First-principles data

At the GGA-PBEsol level, the (111) surface of Rb2TaCl6 (Fm-3m, no. 225) (slab thickness = 5.7 Å) shows a computed energy band gap of 0.00 eV.

At the r²SCAN level, the (100) surface of ScZn2Ga2 (I4/mmm, no. 139) (slab thickness = 3.9 Å) shows a surface energy per unit area of 1.22 J/m².

At the HSE level, In2Al2As3Sb (Amm2) shows a computed width of the largest electronic gap close to EF of 0.670 eV and a computed occupied-unoccupied gap of 0.670 eV.

At the HISS+SOC level, CaBi2O4 (Fdd2) shows a computed lowest direct bandgap of 2.004 eV.

According to DD-r2SCANH, a neutral Ca interstitial in Na3Ca2BiO6 (Fddd, no. 70) (periodic cell with 24 atoms) has a computed width of the largest electronic gap close to EF of 2.644 eV and a computed occupied-unoccupied gap of 2.417 eV.

According to LDA, an atomically thin sheet of magnesium telluride (R-3m, no. 166) (3-layer slab) has a cleavage energy of 0.13 J/m².

According to r²SCAN, the (111) surface of Cu2P (Fm-3m, no. 225) (slab thickness = 15.6 Å) has an electronic density of states near the Fermi level (within about 0.2 eV) of 0.431 states/eV per atom.

At the PET-OMat-S (machine-learned potential) level, a neutral Y vacancy in YGaGe (P3m1, no. 156) (24-atom supercell, elemental reference states) shows an energy of formation of 2.75 eV.

At the r²SCAN level, the (100) surface of NiAl2 (I4/mmm) (6.0 Å film) (remark: doubtful) shows an electronic density of states near the Fermi level (within about 0.2 eV) of 0.611 states/eV per atom.

According to SevenNet-l3i5 (machine-learned potential), a Cl dopant on a S site (3-fold site) in AgPbAsS3 (P21/c, no. 14) (1 of 12 replaced) has a ΔE_sub of -0.30 eV.

According to r²SCAN, Pd substituting for Ge in thortveitite-type In2Ge2O7 (C2/m) (1 in 6) has a ΔE_sub of 6.47 eV.

According to PET-OMAD-S (machine-learned potential), Sr4AsPClBr (P2/m, no. 10) has a mean atomic volume of 30.5 Å3/atom.